Simulation summary

crystal, symmetry, system, functional, mean U_LR (r2SCAN) [eV], "mean extended Hubbard parameter V for metal–ligand pairs (r2SCAN, linear response) [eV]"
Ba2FeTaO6, P4/mmm, element: Fe, r2SCAN+U+V, 5.65, 1.26